{"formula": "GaN(10-10), outermost Ga atoms each bonded to one NH2, outermost N atoms each bonded to one H", "case": "reaction N-H* + N-GaMe2* → (N)2GaMe* + CH4 (later ligand exchange; following N-H* + GaMe3 → N-GaMe2* + CH4; the grafted Ga is bonded to one N and one NH2 of the surface), in-plane supercell area 0.99 nm²", "xc": "rev-vdW-DF2//r2SCAN+rVV10", "remark": "r2SCAN+rVV10 missed its lab check on barriers; a lower path may exist", "ΔE‡ [eV]": 1.69}
{"formula": "amorphous indium gallium oxide with an atomic In:Ga ratio of 3:1", "case": "O atom (bonded to 3 In; 3.82 Å from the defect) at interstitial H (charge -1; as a hydroxyl; nearest metals In at 2.6 Å, Ga at 2.6 Å, In at 2.8 Å, In at 2.8 Å and In at 3.1 Å)", "xc": "r²SCAN", "remark": "not checked against measurements; a learned potential made the glass; it may ionize in a larger cell; metals trap two of the electrons, and in HSE06 such forms are almost never as stable as charge +1; includes a lasting rearrangement of the glass; without the cell's charged background, about 0.2 eV higher per unit of positive charge; with the core hole its sign may differ", "O 1s binding energy shift without final-state effects, relative to the O average in the defect-free film [eV]": -0.33, "O 1s BE shift (initial state only, same atom, defective minus pristine) [eV]": 0.23}
{"formula": "InGaZnO4 quenched into the amorphous state at 270 K ps⁻¹", "case": "O atom (bonded to 1 In, 2 Ga and 1 Zn; 2.62 Å from the defect) at an O vacancy (charge 0; the missing O was bonded to 1 In, 1 Ga and 2 Zn; nearest metals Zn at 1.7 Å, Zn at 1.7 Å, Ga at 1.7 Å, In at 2.4 Å and In at 3.4 Å)", "xc": "LAK on r2SCAN geometries", "remark": "such values missed their lab check; a learned potential made the glass; includes a lasting rearrangement of the glass", "¹⁷O QCC (C_Q) [MHz]": -1.99}
{"formula": "gaseous B(OSiMe3)3", "xc": "PBE0-D3(BJ)", "central-atom-to-ligand B-O distance [Å]": 1.364, "intrinsic atomic orbital charge on the central B [e]": 0.67, "Bader charge of the central B atom [e]": 2.40}
{"formula": "clean anatase TiO2(101) surface", "case": "surface O atom (bonded to H and 2 Ti; donating an H bond to Br; level with the adsorbate-free surface's top heavy atom) beside reacted HBr (split into Br (on Ti) and H (on O)), at a coverage of 0.86/nm²", "xc": "r2SCAN+rVV10", "remark": "other products may be lower", "d(O–H) [Å]": 0.98, "shortest O–Ti bond length [Å]": 1.96, "maximum O–Ti bond length [Å]": 2.05, "r(H···Br) as hydrogen-bond donor [Å]": 2.47}
{"formula": "aqueous oxidation of the Si-Si bond of SiH2(OH)-Si(SiH3)(GeH3)2 (a cluster model of SiGe) by peracetic acid", "case": "microsolvated by 3 additional H2O, c(etchant) = 1 mol/L, oxidation in multiple steps", "xc": "r2SCAN-D4/SMD//B3LYP-D4", "remark": "this method missed its lab check; the change with temperature is unreliable", "log10(k_Eyring/s⁻¹) per bond at 80 °C with 1 mol/L etchant": 0.3}
{"formula": "zincblende GeSi", "case": "Ca_Si, ordered structure, charge state -2, off-center Ca, free-carrier scattering neglected, defect concentration 1 × 10²⁰ cm⁻³", "xc": "HSE06 (partly with r2SCAN force constants) + T-matrix and Boltzmann transport", "remark": "the same calculation in r2SCAN missed its lab check on dopants that give free carriers; from a small supercell, whose images affect the defect strongly; the real, disordered material conducts heat much less well", "mean inverse phonon lifetime at 0.5 THz from the defect mass difference alone [ns⁻¹]": 0.00026, "mean inverse phonon lifetime at 1 THz from the defect mass difference alone [ns⁻¹]": 0.0044, "mean inverse phonon lifetime at 1.5 THz from the defect mass difference alone [ns⁻¹]": 0.026, "mean inverse phonon lifetime at 2 THz from the defect mass difference alone [ns⁻¹]": 0.11, "mean inverse phonon lifetime at 3 THz from the defect mass difference alone [ns⁻¹]": 1.5, "mean inverse phonon lifetime at 4 THz from the defect mass difference alone [ns⁻¹]": 1.3}
{"formula": "gaseous Nb(vinyl)F4⁻", "case": "doublet, anion of: tetrafluoro(vinyl)niobium", "xc": "ωB97X-D3(BJ)", "lowest Hirshfeld spin population among the fluorine atoms": 0.00, "maximum Hirshfeld spin population on a single F atom": 0.06}